{"compound": "tetragonal RuZn3", "space_group": "#139", "system": "(100) facet, 3.7 Å film", "method": "r2SCAN", "density of states within about 0.2 eV of the Fermi level [states/eV per atom]": 0.634}
{"compound": "AgSbTe", "space_group": "C2/m", "method": "HSEsol+SOC", "volume [Å³/atom]": 28.0}
{"compound": "monoclinic Mn2Fe", "space_group": "#15", "method": "PBEsol", "volume [Å³/atom]": 10.2}
{"compound": "monoclinic AgAlSTe", "space_group": "#9", "method": "HSE06", "volume [Å³/atom]": 25.7}
{"compound": "KNiIrCl6", "space_group": "P312", "method": "PBEsol+DMFT", "largest lasting moment of a d shell in the paramagnet [μB]": 1.887, "largest instantaneous moment of a d shell [μB]": 1.919}
{"compound": "tetragonal KNaSmNbO5", "space_group": "#129", "system": "(100) facet, 8.5 Å film", "method": "PBEsol", "electron affinity [eV]": 2.87}
{"compound": "rhombohedral KIrS2", "space_group": "#166", "system": "v_Ir^0, 28-atom cell", "method": "r2SCAN", "net spin moment of the cell [μB]": 1, "largest spin moment on one atom [μB]": 0.067}
{"compound": "Au2In2Bi", "space_group": "Cmc21", "system": "(100) surface, 8.6 Å film", "method": "HSE06", "remark": "doubtful: it includes the strain energy of another functional's geometry", "surface energy [J/m2]": 0.56}
{"compound": "PrNi2Ge2", "space_group": "I4/mmm", "system": "Sr substituting for Pr, 1 in 5", "method": "PBEsol", "lattice constant a [Å]": 4.104, "lattice constant c [Å]": 9.699, "mean distance from the doped site to its 18 nearest neighbours [Å]": 3.233, "change in volume per atom [%]": 1.122}
{"compound": "tetragonal NbRuNiAl", "space_group": "#119", "system": "Ru_Nb^0, 32-atom cell, from the pure elements", "method": "SOGGA", "remark": "doubtful: it includes the strain energy of another functional's geometry", "formation energy [eV]": 0.86}
{"compound": "Ru3Rh2CoAl6", "space_group": "Immm", "method": "MACE-MPA-0 (machine-learned potential)", "bulk modulus [GPa]": 208}
{"compound": "SrAlSiH", "system": "(11-20) surface slab, about 8 Å thick", "method": "r2SCAN", "ionization potential [eV]": 4.14}
{"compound": "monoclinic Ca3V2O8", "space_group": "#12", "method": "LDA", "calculated band gap [eV]": 3.42, "experimental value": "Ca3V2O8 (R3c): optical gap = 3.5 eV (fundamental absorption boundary, optical absorption)"}
{"compound": "tetragonal RhIn5", "space_group": "#140", "system": "Rh_i^0, 24-atom cell", "method": "PBEsol", "density of states within about 0.4 eV of the Fermi level [states/eV per atom]": 0.363}
{"compound": "tetragonal Ti2CrIr", "space_group": "#123", "method": "r2SCAN", "calculated band gap [eV]": 0.00}
{"compound": "rhombohedral SnSi4Ge5", "space_group": "#160", "system": "Li_i^0, 30-atom cell", "method": "r2SCAN", "remark": "doubtful", "density of states within about 0.4 eV of the Fermi level [states/eV per atom]": 0.198}